Crystal; Symmetry; Case; Method; Remark; Ionization energy [eV]
Cs2F6KRh (110) surface; No. 225; t_film = 12.7 Å; r²SCAN; -; 4.83
CsHSe; -; (100) surface slab, thickness ≈ 10 Å, indices referred to the ordered cell; PBEsol+D3(BJ); -; 3.82
Ge3Sn (11-20) surface; No. 160; 8.3 Å film with H-terminated surfaces; GGA-PBEsol; -; 4.45
Mg2Cd3S5; Imm2; (010) surface, 10.2 Å film; r²SCAN; -; 6.11
InSnCrF6; P3; sheet, 1 layer; vdW-DF; doubtful; 7.64
dibarium silicide (Ba2Si); No. 62; (010) face, t_film = 13.2 Å; HSEsol; -; 2.35
CdCu2SSe3Si (010) surface; No. 8; t_film = 8.0 Å; N12-SX; -; 6.04
GeS3Si; No. 14; 2D sheet, 2 layers thick; r2SCAN+rVV10; -; 6.06
HgS3Zn2 (110) surface; No. 4; t_film = 7.6 Å; GGA-PBEsol; -; 6.02
CrRbSe2 (11-20) surface; No. 164; t_film = 7.6 Å; r²SCAN; -; 3.45
AgO2Pd (100) surface; No. 12; t_film = 17.2 Å; MS0; -; 4.28
BaCaSn; -; (001) surface slab, ca. 10 Å thick, outermost barium exchanged for strontium; MVS; -; 2.75
As4BeGe2Zn (100) surface; No. 82; t_film = 8.3 Å; HISS; -; 5.52
lithium gallium oxide (LiGaO2); No. 122; (110) face, t_film = 4.7 Å; r²SCAN; -; 6.12
Cd2Hg2MgSe5 (100) surface; No. 119; t_film = 4.3 Å; WC; -; 5.67
Al4InSb5 (100) surface; No. 119; t_film = 4.4 Å; HSE; -; 5.35
tetragonal zircon bismuth orthovanadate (100) surface; -; t_film = 11.0 Å; SG4; -; 7.29
Sn2PtSe6; P-31m; sheet, 4 layers; HSE; -; 6.32
BeZnS2; Pmn21; (010) surface, 21.7 Å film; HSE; -; 6.63
In2AsBi; I-42d; (110) surface, 4.6 Å film; sX-LDA; -; 5.08
BiInSe3; Pnma; (100) surface, 9.8 Å film; r²SCAN; -; 6.28
CdSnZnO3; P21/m; (010) surface, 6.6 Å film; TM; -; 5.00
gallium orthovanadate (GaVO4); No. 63; (110) face, t_film = 13.8 Å; r²SCAN; -; 4.42
CsVSSe2; P-1; (100) surface, 10.9 Å film; HSE; doubtful: this k-mesh is coarse for a metal; 4.39